Within DFT (PBEsol), the asymmetric 48° grain boundary (0 -1 0)/(3 -2 0) in δ-Ni2Si (remark: not checked against measurements; may depend on the cell's size) is found to have a grain boundary energy of 0.94 J/m². Within DFT (PBEsol), the symmetric Σ = 67 (972) [-111] tilt boundary in fcc rhodium (remark: the same calculation in r2SCAN missed its lab check) is found to have a grain boundary energy of 1.716 J/m². the Σ37 (610)[001] symmetric tilt grain boundary in fcc Ir was studied in DFT (PBEsol) (remark: the same calculation in r2SCAN missed its lab check), where its grain boundary energy equals 2.046 J/m². Within DFT (r2SCAN), the (-121) twin boundary in monoclinic HfO2 (remark: not checked against measurements) is found to have a grain boundary energy of 1.591 J/m² and a boundary excess volume V_xs per unit area of 0.54 Å. Within RPBE, the Σ7 (21-30) twin boundary in WC-type WC (remark: not checked against measurements) is found to have a grain boundary energy of 2.936 J/m². Within RPBE, hcp-Ru symmetric tilt GB, GB plane (11-27), tilt axis [1-100] (remark: the same calculation in r2SCAN missed its lab check) is found to have a grain boundary energy of 1.966 J/m². Within DFT (r2SCAN), the Σ83 (735)[11-2] symmetric tilt grain boundary in rock-salt MgO (remark: not checked against measurements) is found to have a grain boundary energy of 2.600 J/m² and a boundary excess volume V_xs per unit area of 0.59 Å. the asymmetric 48.6° grain boundary (2 -5 0)/(-14 -1 8) (Σ87) in L12 Al3Sc was studied in DFT (r2SCAN) (remark: not checked against measurements), where its grain boundary energy equals 1.21 J/m². the Σ43 (335)[1-10] symmetric tilt grain boundary in bcc Ta was studied in RPBE (remark: the same calculation in r2SCAN missed its lab check; a lower structure may exist; may depend on the cell's size), where its grain boundary energy equals 0.888 J/m². Within DFT (r2SCAN), hcp Zr (11-21)[1-100] symmetric tilt boundary (remark: this method missed its lab check) is found to have a grain boundary energy of 0.258 J/m² and a V_xs/A of -0.05 Å. the Σ57 (558)[1-10] symmetric tilt grain boundary in bcc Nb was studied in DFT (r2SCAN) (remark: this method missed its lab check), where its grain boundary energy equals 0.798 J/m² and its V_xs/A equals 0.06 Å. Within DFT (r2SCAN), the Σ99 (557)[1-10] symmetric tilt grain boundary in fcc Cu (remark: this method missed its lab check; a lower structure may exist; may depend on the cell's size) is found to have a grain boundary energy of 0.643 J/m² and a V_xs/A of 0.03 Å. Within RPBE, the Σ43 (335)[1-10] symmetric tilt grain boundary in fcc Al (remark: the same calculation in r2SCAN missed its lab check) is found to have a grain boundary energy of 0.417 J/m². the Σ3 (112)[1-10] symmetric tilt grain boundary in bcc Mo was studied in DFT (r2SCAN) (remark: this method missed its lab check), where its grain boundary energy equals 0.627 J/m² and its boundary excess volume V_xs per unit area equals 0.07 Å. the asymmetric 70° (-1 -4 5 14)/(3 -2 -1 0) grain boundary in hcp Zn was studied in RPBE (remark: not checked against measurements; a lower structure may exist; may depend on the cell's size), where its grain boundary energy equals 0.24 J/m². hcp-Hf symmetric tilt GB, GB plane (10-15), tilt axis [1-210] was studied in RPBE (remark: the same calculation in r2SCAN missed its lab check; may depend on the cell's size), where its grain boundary energy equals 0.917 J/m². Within RPBE, Σ3 (11-1)/(-1-15)[1-10] asymmetric tilt grain boundary in fcc Au (remark: the same calculation in r2SCAN missed its lab check; a lower structure may exist) is found to have a grain boundary energy of 0.244 J/m². the Σ51 (117)[1-10] symmetric tilt grain boundary in rock-salt ZrN was studied in DFT (r2SCAN) (remark: not checked against measurements), where its grain boundary energy equals 2.27 J/m² and its V_xs/A equals 0.86 Å. the Σ67 (337)[1-10] symmetric tilt grain boundary in diamond-cubic C was studied in hybrid DFT (HSE06) (remark: not checked against measurements; a lower structure may exist), where its grain boundary energy equals 3.364 J/m². the Σ77 (8-23)[11-2] symmetric tilt grain boundary in CsCl-type RhAl was studied in DFT (r2SCAN) (remark: not checked against measurements), where its grain boundary energy equals 1.677 J/m² and its V_xs/A equals 0.47 Å. the (130) twin in C54 TiSi2 (lattice parameters labelled so that a < b < c) was studied in DFT (PBEsol) (remark: not checked against measurements), where its grain boundary energy equals 0.736 J/m². Within hybrid DFT (HSE06), the (101) twin boundary in β-Ga2O3 (remark: not checked against measurements) is found to have a grain boundary energy of 0.270 J/m². Within RPBE, the asymmetric 46.8° grain boundary (1 -12 8)/(14 -3 2) (Σ19) in fluorite CoSi2 (remark: not checked against measurements; a lower structure may exist; may depend on the cell's size) is found to have a grain boundary energy of 1.18 J/m². the Σ5 (210)[001] symmetric tilt grain boundary in bcc W was studied in DFT (r2SCAN) (remark: this method missed its lab check), where its grain boundary energy equals 2.856 J/m² and its V_xs/A equals 0.30 Å. Within DFT (r2SCAN), the (30-32)[1-210] symmetric tilt grain boundary in hcp Re (remark: this method missed its lab check) is found to have a grain boundary energy of 1.307 J/m² and a V_xs/A of 0.15 Å. Within DFT (r2SCAN), the asymmetric 71° grain boundary (1 0 1)/(-4 3 -5) in D022 Al3Ti (remark: not checked against measurements) is found to have a grain boundary energy of 1.43 J/m². the Σ11 (113)[1-10] symmetric tilt grain boundary in CsCl-type IrAl was studied in DFT (r2SCAN) (remark: not checked against measurements), where its grain boundary energy equals 1.444 J/m² and its V_xs/A equals 0.50 Å. the (21-34) twin interface in Os (hcp) was studied in DFT (PBEsol) (remark: the same calculation in r2SCAN missed its lab check), where its grain boundary energy equals 2.667 J/m². Within DFT (r2SCAN), the Σ9 (111)/(-1-15)[1-10] asymmetric tilt grain boundary in rock-salt TiC (remark: not checked against measurements) is found to have a grain boundary energy of 2.197 J/m² and a V_xs/A of 0.18 Å. Within RPBE, the Σ21 (4-21)[11-2] symmetric tilt grain boundary in CsCl-type NiAl (remark: not checked against measurements) is found to have a grain boundary energy of 1.039 J/m². the symmetric tilt grain boundary (109)[010] of C11b-type MoSi2 was studied in DFT (r2SCAN) (remark: not checked against measurements), where its grain boundary energy equals 1.948 J/m² and its V_xs/A equals 0.25 Å. hcp-Ti symmetric tilt GB, GB plane (11-27), tilt axis [1-100] was studied in DFT (PBEsol) (remark: the same calculation in r2SCAN missed its lab check; a lower structure may exist; may depend on the cell's size; the boundary is a wide layer), where its grain boundary energy equals 0.728 J/m².